Compound	Case	Theory	Remark	Result
Ir(100) with a 1,5-cyclooctadiene adlayer	1.19 nm² cell, cod: 1,5-cyclooctadiene	r²SCAN+rVV10//rev-vdW-DF2	not checked against measurements; a forced packing, past saturation	adsorption energy per adsorbate averaged over the adlayer, 4.2 per square nanometre, negative if bound -1.17 eV
an adlayer of CH3 on Rh(100)	1.16 nm² cell	rev-vdW-DF2	-	adsorption energy per adsorbate averaged over the adlayer, 0.9 per square nanometre, negative if bound -2.21 eV; adsorption energy per adsorbate averaged over the adlayer, 3.4 per square nanometre, negative if bound -2.20 eV; adsorption energy per adsorbate averaged over the adlayer, 5.2 per square nanometre, negative if bound -2.17 eV; adsorption energy per adsorbate averaged over the adlayer, 6.9 per square nanometre, negative if bound -2.17 eV; adsorption energy per adsorbate averaged over the adlayer, 8.6 per square nanometre, negative if bound -2.05 eV; adsorption energy per adsorbate averaged over the adlayer, 10.3 per square nanometre, negative if bound -1.88 eV